Computed values

HfPtSSe₃ in #156, at 1.5 GPa; mTASK; theoretical direct band gap: 1.594 eV
TeCl₃ in #8, at 4 GPa; r2SCAN+rVV10; theoretical direct band gap: 3.018 eV